Calculated properties

Formula; Symmetry; Method; Remark; Result
TlInS2; R-3m; DFT (r2SCAN); -; bulk modulus B 54 GPa
film of B2 HoMg(100) on cubic Y3Al5O12(100); -; r²SCAN+rVV10; this method failed a lab check: work of separation; interfacial work of separation 2.15 J/m^2
film of hexagonal PdTe(10-10) on cubic La2O3(110); -; r²SCAN+rVV10; -; "d_min (film–substrate) 2.02 Å; interface dipole barrier 2.37 eV"
hexagonal WSe2(0001) with a hexagonal InGaO3(0001) overlayer; -; r²SCAN+rVV10 with HSE06 band edges; -; "VBM of the film relative to the substrate -3.70 eV; CBM of the film relative to the substrate -1.82 eV"
W(110)/B-type pentoxide-structured Ta2O5(100) interface; -; r²SCAN+rVV10; this method failed a lab check: a work of adhesion's change between two substrates; "interfacial work of separation 1.97 J/m^2; Wad (capped at 2γ_metal) 1.97 J/m^2; equilibrium wetting angle θeq 120 degrees"
Fdd2 Sr3As4(010) on Fd-3m Si(111), fit 3; -; r²SCAN+rVV10; -; d_min (film–substrate) 2.37 Å
film of trigonal Se(10-10) on orthorhombic RbO(013), coincidence cell 2; -; r²SCAN+rVV10; -; "interfacial work of separation 0.353 J/m^2; d_min (film–substrate) 2.73 Å; interface dipole barrier 2.98 eV"
P-3m1 CaI2(0001) on C2/c GdNbO4(22-1); -; r²SCAN+rVV10; -; "interfacial work of separation 0.381 J/m^2; d_min (film–substrate) 2.21 Å; interface dipole barrier -0.0867 eV"
film of orthorhombic SrGa2Te4(010) on hexagonal InN(10-10); -; r²SCAN+rVV10; -; "interfacial work of separation 0.830 J/m^2; d_min (film–substrate) 2.53 Å; interface dipole barrier -1.03 eV"
Co(0001)/orthorhombic perovskite-structured SrHfO3(001) interface; -; r²SCAN+rVV10; this method failed a lab check: a work of adhesion's change between two substrates; "interfacial work of separation 1.53 J/m^2; Wad (capped at 2γ_metal) 1.53 J/m^2; equilibrium wetting angle θeq 114 degrees"
cubic RuSi(110) with an orthorhombic Ca3GeO(121) overlayer; -; r²SCAN+rVV10 with HSE06 band edges; -; "VBM of the film relative to the substrate 0.548 eV; CBM of the film relative to the substrate 0.461 eV"
monolayer WSe2 on NbC(100); -; r²SCAN+rVV10; -; "work of separation without relaxation 0.536 J/m^2; interlayer distance 3.18 Å; WF of the contact 3.71 eV; vacuum level shift on adding the 2D layer 0.143 eV"